| formula | symmetry | case | functional | remark | result |
|---|---|---|---|---|---|
| VTaO$_{4}$ | #13 | - | HSE06 | doubtful | calculated maximum bandgap in the neighbourhood of the Fermi energy 2.545 eV |
| Ge$_{3}$Bi$_{12}$Si$_{2}$Te$_{19}$ | #157 | far pair | PET-OMat-S (machine-learned potential) | doubtful: it includes the strain energy of another functional's geometry | pair interaction energy (negative = attractive) -0.115 eV |